Simulation summary

Compound, Space group, Case, Functional, Remark, Result
trigonal Ni2Cu7, P-31m, "(10-10) facet, thickness t = 3.7 Å", DFT-r2SCAN, -, average distance from each atom to its closest neighbor 2.389 Å; vertical distance between the film's topmost and bottommost nuclei 2.413 Å; smallest interatomic separation 2.242 Å
PdZnF4, I-4, -, DFT-HSE06, -, computed maximum bandgap in the neighbourhood of the Fermi energy 3.658 eV; computed highest occupied to lowest unoccupied eigenvalue gap 3.658 eV
hexagonal LaIrSn, P-62m, "(10-10) facet, thickness t = 6.4 Å", DFT-r2SCAN, -, density of states N(E) averaged over approximately EF ± 0.2 eV 0.696 states/eV per atom
tetragonal Rb3MnH5, I4/mcm, "neutral Mn vacancy defect, supercell size: 36 atoms", DFT-r2SCAN, not the ground state, cell spin magnetic moment 13 μ_B; maximum local spin moment 3.677 μ_B
phosphorus (P), -, "substitutional As in a sheet, 1 of 48 replaced", DFT-HSE06, -, energy of substitution 0.12 eV
Co3Ga, I4/mmm, -, DFT-PBEsol, -, total magnetic moment per atom 0.92 μ_B/atom
monoclinic W2Mo, C2/m, -, DFT (LDA), -, density of states N(E) averaged over approximately EF ± 0.4 eV 0.545 states/eV per atom
rhombohedral ordered Hg0.2Zn0.8Te, R3m, -, PET-OMAD-S (machine-learned potential), -, average volume per atom 29.3 Å3/atom
tetragonal TaMoN, P4/nmm, "(101) facet, thickness t = 11.4 Å", DFT-PBEsol, -, computed band gap Eg 0.00 eV
Ni3AgCu2Sn2, P-4m2, "neutral Cu-on-Sn antisite, 32-atom cell", optB88-vdW, -, density of states N(E) averaged over approximately EF ± 0.4 eV 0.505 states/eV per atom
orthorhombic Mn3Fe6Si2Ge, Immm, -, DFT-PBEsol, -, computed band gap Eg 0.00 eV
SrRu2O6, P-31m, "C substituting for O, 5.56% C", DFT-PBEsol, "doubtful: the moment doesn't fit the electron count, so bands are partly filled on this k-mesh", cell spin magnetic moment 0.730 μ_B; maximum local spin moment 0.222 μ_B
YCu2O4, C2/c, "Ni substituting for Cu, 1 in 8", r2SCAN+rVV10, -, energy of substitution -0.78 eV
Rb2MgCrH6, P-3m1, -, r2SCANh, -, computed band gap Eg 1.58 eV
orthorhombic Cd3S2Te, Fdd2, -, RS-DDH, -, computed maximum bandgap in the neighbourhood of the Fermi energy 1.781 eV; computed highest occupied to lowest unoccupied eigenvalue gap 1.781 eV
trigonal MgPb2S2Se, P3m1, -, DFT-PBEsol, -, directional harmonic mean hole mass ⟨1/mh*⟩⁻¹ 0.194 m₀; Hill-averaged shear modulus GH 31.00 GPa; Hill Young's modulus EH 79.66 GPa; C11 96.23 GPa; C12 39.69 GPa
TeSe2, -, sheet, DFT-HSE06, -, computed maximum bandgap in the neighbourhood of the Fermi energy 0.932 eV; computed highest occupied to lowest unoccupied eigenvalue gap 0.932 eV
LaCoAl, Pbcm, -, PET-OMat-S (machine-learned potential), -, average volume per atom 20.0 Å3/atom
tetragonal Ti2Ir13Rh, P42/mcm, middle dopant pair, OFR2, -, density of states N(E) averaged over approximately EF ± 0.4 eV 0.763 states/eV per atom
tetragonal SrIr2In2, I4/mmm, "(100) facet, thickness t = 4.5 Å", r2SCAN+SOC, doubtful: it includes the strain energy of another functional's geometry, surface energy σ 1.05 J m-2
trigonal Co2Pd3Ni, P3m1, -, DFT-PBEsol, -, lowest zone-center optical phonon frequency (negative if imaginary) 51.14 cm-1
monoclinic Ba2RuO2Se2, C2/m, "(010) facet, thickness t = 4.0 Å", SevenNet-0 (machine-learned potential), -, surface energy σ 0.35 J m-2
tetragonal CaRh4P3, P4/mmm, "neutral P-on-Ca antisite, supercell size: 32 atoms", DFT-r2SCAN, -, mean radial displacement of the defect's first coordination shell (positive outward) -0.018 Å; largest host-atom relaxation distance 0.102 Å
YCuSi, P-6m2, "(11-20) surface, 16.3 Å film", DFT-PBEsol, -, surface energy σ 1.81 J m-2